| Crystal | Case | Functional | Remark | Result |
|---|---|---|---|---|
| reaction Al(iPr-amd)I2* → Al(iPr-amd)I* + I* on Al/Co-terminated CoAl(110) | iPr-amd: N,N'-diisopropylacetamidinate | optB88-vdW//rev-vdW-DF2 | the same calculation in rev-vdW-DF2 missed its lab check; the program warned about an electronic state | transition-state level on the energy profile, with the gas-phase reactant as zero -3.36 eV |
| surface reaction HI_ad → H_ad + I_ad on Mo(110) in the presence of 10.7 preadsorbed O per nm² | simulation cell of 1.12 nm² in the surface plane | r2SCAN+rVV10//rev-vdW-DF2 | the same calculation in rev-vdW-DF2 missed its lab check on clean surfaces' barriers; the layer has a lower arrangement that the search missed; any barrier to entering the layer is left out; the saddle is mainly another motion than the bond's breaking | transition-state level on the energy profile, with the gas-phase reactant as zero -0.62 eV |
| fragmentation of adsorbed MoO2Cl2 into adsorbed MoO2Cl and one chlorine adatom on the Si-terminated (112) face of tetragonal MoSi2 with silicon predeposited at an areal density of 16.9 atoms/nm² | simulation cell of 1.24 nm² in the surface plane | optB88-vdW//rev-vdW-DF2 | the same calculation in rev-vdW-DF2 missed its lab check on clean surfaces' barriers; the layer has a lower arrangement that the search missed; the surface itself rearranges; counts from the reactant's rearranged layer | transition-state level on the energy profile, with the gas-phase reactant as zero -2.16 eV; ΔEa,app (covered − clean), with gas-phase reference states 0.64 eV |
| Al(CH3)2Cl* dissociation into Al(CH3)Cl* and CH3* on Co(0001) | - | optB88-vdW//rev-vdW-DF2 | the same calculation in rev-vdW-DF2 missed its lab check; it probably has a faster way to split; only an estimate, as no saddle converged; a reactant or product has no intact minimum | transition-state level on the energy profile, with the gas-phase reactant as zero -0.21 eV |
| the reaction Ru(PhEt)(chd)* → Ru(cyclo[C(CH2CH2)CHCHCHCHCH])(chd)* + H* on Ru(10-15) | PhEt: ethylbenzene, chd: 1,3-cyclohexadiene | r2SCAN+rVV10//rev-vdW-DF2 | the same calculation in rev-vdW-DF2 missed its lab check | transition-state level on the energy profile, with the gas-phase reactant as zero -5.71 eV |
| reaction Ir(EtCp)(cod)* → Ir(cyclo[C(CHCH3)CHCHCHCH])(cod)* + H* on Ir(111) precovered with 7.4 O per nm² | 1.61 nm² cell, cod: 1,5-cyclooctadiene | optB88-vdW//rev-vdW-DF2 | the same calculation in rev-vdW-DF2 missed its lab check on clean surfaces' barriers | transition-state level on the energy profile, with the gas-phase reactant as zero -0.31 eV |
| reaction SiH3N(CH3)2(a) → SiH2N(CH3)2(a) + H(a) on IrSi(011), Si termination, b < a < c axis convention | - | optB88-vdW//rev-vdW-DF2 | the same calculation in rev-vdW-DF2 missed its lab check; it probably has a faster way to split; the saddle is mainly another motion than the bond's breaking | transition-state level on the energy profile, with the gas-phase reactant as zero -1.39 eV |
| loss of one H atom from adsorbed CH3OH to the Rh(111) surface, leaving CH2OH* and H*, at a CO precoverage of 9.9 per nm² | simulation cell of 1.01 nm² in the surface plane | r2SCAN+rVV10//rev-vdW-DF2 | the same calculation in rev-vdW-DF2 missed its lab check on clean surfaces' barriers; the barrier may be too high, as the path starts above the reactants' lowest state; any barrier to entering the layer is left out; the slab's lower magnetic state isn't used | transition-state level on the energy profile, with the gas-phase reactant as zero 0.05 eV |